Simulation summary

[r²SCAN+rVV10] Sr3GaO in Pm-3m: average volume of strontium atoms by Bader partitioning = 21.1 Å3, average volume of gallium atoms by Bader partitioning = 52.7 Å3, average volume of oxygen atoms by Bader partitioning = 16.5 Å3